Simulation summary

## Mg2GeO4 (space group No. 74)
r2SCAN+D3(BJ) results
formation enthalpy: -2.6 eV per atom